DFT results

When an yttrium–hafnium defect pair (Y_La–Hf_La) in hexagonal lanthanum(III) oxide (P-3m1) (charge 0, spin 1/2, about C1 symmetry, nucleus: La with 7 O at 2.37 to 3.11 Å, 3.62 Å from the atom with the most spin) is calculated with PBEsol on HSE06 geometries (remark: the isotropic part lacks core polarization), the ¹³⁹La isotropic hyperfine coupling constant is 58.2 MHz and the anisotropic ¹³⁹La hyperfine coupling constant b (A∥ = a + 2b) is 7.73 MHz.